Simulation summary

MS2 run on SiSn (space group P4122) finished: volume per atom = 26.7 Å³/atom
DFT (r2SCAN) run on Sc7Ni2Te2 (space group Imm2), +1.5% uniaxial strain parallel to [100] finished: calculated E_gap = 0.00 eV
DFT-PBEsol run on SrPd5Ge2 (space group Immm) finished: E_f = -0.63 eV atom⁻¹
DFT-PBEsol run on CaZn5As4 (space group P-3m1) finished: calculated E_gap = 0.00 eV
DFT (r2SCAN) run on Sr2LuInTe4 (space group P2/m), at 3 gigapascals finished: volume per atom = 32.5 Å³/atom
DFT (r2SCAN) run on Al5PAs4 (space group R-3m), +3.6% uniaxial strain parallel to [0001] finished: volume per atom = 18.1 Å³/atom
DFT (r2SCAN) run on Sc4Se (space group Cmce) finished: volume per atom = 24.7 Å³/atom
AM05 run on W8Pt (space group I4/mmm) finished: calculated E_gap = 0.00 eV